Calculated properties

Compound, Symmetry, Method, Remark, Result
GeSiO4, #152, DFT (r2SCAN), -, hole self-trapping energy 0.797 eV; energy of the self-trapped hole level above the valence band maximum 2.13 eV
Zn5CuZr(112) slab, #123, RPBE, "on (112), C next to Zr, O to Zn and Zr", "DFT-RPBE CO2 dissociation barrier starting from the gas-phase molecule 0.074 eV; RPBE activation energy for CO2* dissociation 0.50 eV; transition-state energy ETS for dissociative adsorption of CO2 with the RPBE functional 0.07 eV; E_ads(dissociated CO2, adjacent fragments, RPBE) -0.92 eV"
Sn2K2Se5, #15, DFT (r2SCAN), -, mass per unit volume 4.28 g/cm³; formation energy with respect to competing phases -5 meV atom⁻¹; cohesive energy per atom 3.18 eV atom⁻¹
GaHf4N2(0001) slab, #194, DFT (r2SCAN), -, specific surface energy 2.40 J/m2